Computed values

According to PBEsol on HSE06 geometries, the Li<sub>Al</sub>-O<sub>N</sub> associate in wurtzite aluminum nitride [P6<sub>3</sub>mc, hexagonal] (charge 0, spin 1/2, about Cs symmetry, nucleus: Li with 3 N at 1.92 to 2.35 Å and 1 O at 2.03 Å, part of the defect, 2.35 Å from the atom with the most spin) (remark: the sign means little, as η is near 1) has an e²qQ/h for ⁷Li of -0.28 MHz.